{"formula": "amorphous InGaZnO4 (cooled at 270 K/ps)", "case": "Ga atom (with a share of the trapped electrons; neighbours O at 1.84, 1.97 and 1.98 Å; nearest metal In at 2.93 Å; 1.61 Å from the defect) at an O vacancy (charge 0; the missing O was bonded to 1 In, 1 Ga and 1 Zn; nearest metals Ga at 1.6 Å, In at 2.4 Å, Zn at 2.5 Å, Zn at 2.8 Å and In at 3.0 Å)", "xc": "DFT-r2SCAN", "remark": "such values missed their lab check; a learned potential made the glass; it may ionize in a larger cell", "quadrupole interaction constant C_Q of the ⁷¹Ga nucleus [MHz]": -18.0, "asymmetry parameter η of the electric field gradient tensor": 0.46}
{"formula": "Ga₂O₃ (amorphous)", "case": "Ga atom (bonded to 5 O; 2.97 Å from the defect) at an O vacancy (charge 0; the missing O was bonded to 3 Ga; nearest metals Ga at 1.4 Å, Ga at 1.6 Å, Ga at 2.1 Å, Ga at 3.0 Å and Ga at 3.4 Å)", "xc": "HSE06 on r2SCAN geometries", "remark": "such values missed their lab check; a learned potential made the glass", "quadrupole interaction constant C_Q of the ⁷¹Ga nucleus [MHz]": 15.9}